r2SCAN+rVV10 predicts that the band of the bend of SiH bonded to three Si (2 modes per cell) at the reacting site after the step GeH4(g) → GeH3* + H* (at the two atoms of one dimer (bare Si and bare Si)) on clean (2 × 1) Si(001) surface (cell covering 2.4 square nanometres) (remark: the product may have lower forms) has a harmonic freq. (intensity-weighted avg.) of 618 cm⁻¹ and a harmonic frequency ω of the deuterated analog (D for H) of 464 cm⁻¹.